Simulation summary

We ran LAK on r²SCAN geometries on a Ga atom (bonded to 4 O; 3.00 Å from the defect) at an O vacancy holding one H (charge +1; as H on metal; the missing O was bonded to 1 In, 1 Ga and 2 Zn; nearest metals Zn at 1.7 Å, Zn at 1.8 Å, Ga at 2.1 Å, In at 3.0 Å and Zn at 3.2 Å) in non-crystalline InGaZnO$_4$ formed by cooling at 3 kelvin per picosecond (remark: such values missed their lab check; a learned potential made the glass; includes a lasting rearrangement of the glass) and found that its nuclear quadrupole coupling constant C_Q of ⁷¹Ga is 15.6 MHz.

When Ru in place of one Cu atom 2.5 Å below the Cu(110) surface is calculated with rev-vdW-DF2 (remark: this method missed its lab check on pure metals), the substitution energy of Ru for Cu relative to bulk Ru and bulk Cu is 1.15 eV and the energy change on moving the impurity to this site from an equivalent site 3.7 Å below the surface is 0.22 eV.